DFT results

1. Hf₂MgO₅ in Cmcm, Hf vacancy (VHf): HSE06 transition level ε(+2/+1) measured from the VBM 1.08 eV, transition level ε(+2/+1) measured down from the CBM 5.37 eV, transition level ε(+1/0) measured from the VBM 1.36 eV, transition level ε(+1/0) measured down from the CBM 5.10 eV, transition level ε(0/−1) measured from the VBM 1.65 eV, transition level ε(0/−1) measured down from the CBM 4.80 eV
2. GaCuSr₂O₃S in P4/nmm, S vacancy (VS): HSE06 (remark: further charges may be stable) transition level ε(+2/0) measured from the VBM 0.51 eV, transition level ε(+2/0) measured down from the CBM 1.56 eV
3. Ba2P2TeO9 in P-1, O vacancy, site 2i at 0.47 0.7 0.81: HSE06 transition level ε(+2/+1) measured from the VBM 2.73 eV, transition level ε(+2/+1) measured down from the CBM 2.43 eV, transition level ε(+1/0) measured from the VBM 2.78 eV, transition level ε(+1/0) measured down from the CBM 2.38 eV
4. bixbyite In2O3 in Ia-3, Sn on In's site next to W on In's site: HSE06 transition level ε(+4/+3) measured from the VBM 2.13 eV, transition level ε(+4/+3) measured down from the CBM 0.48 eV
5. ordered Ga₀.₈₇₅Al₀.₁₂₅As in F4̄3m, As-on-Al antisite (AsAl): DD-RSH-CAM (remark: further charges may be stable) transition level ε(+2/+1) measured from the VBM 0.55 eV, transition level ε(+2/+1) measured down from the CBM 1.09 eV, transition level ε(+1/0) measured from the VBM 0.97 eV, transition level ε(+1/0) measured down from the CBM 0.67 eV
6. Pt₂Ba₅O₉ in P321, native O interstitial (Oᵢ): DD-RSH-CAM (remark: further charges may be stable) transition level ε(0/−1) measured from the VBM 2.44 eV, transition level ε(0/−1) measured down from the CBM 2.60 eV, transition level ε(−1/−2) measured from the VBM 2.64 eV, transition level ε(−1/−2) measured down from the CBM 2.41 eV
7. ordered MgTe₀.₅Se₀.₅ in P3m1, Te vacancy (VTe): DD-RSH-CAM (remark: further charges may be stable) transition level ε(+2/0) measured from the VBM 1.78 eV, transition level ε(+2/0) measured down from the CBM 1.60 eV
8. ordered Cd₀.₅Zn₀.₅Te in P4̄m2, Te-on-Cd antisite (TeCd): r2SCAN+rVV10 with HSE06 band edges transition level ε(+2/+1) measured from the VBM 0.13 eV, transition level ε(+2/+1) measured down from the CBM 1.69 eV, transition level ε(+1/0) measured from the VBM 0.46 eV, transition level ε(+1/0) measured down from the CBM 1.36 eV, transition level ε(0/−1) measured from the VBM 1.36 eV, transition level ε(0/−1) measured down from the CBM 0.46 eV